With r2SCAN, we obtain for the niobium titanium oxide NbTi$_{3}$O$_{8}$ [Pmm2, #25] (+1.2% (010) biaxial strain) a V/N of 17.7 Å³/atom.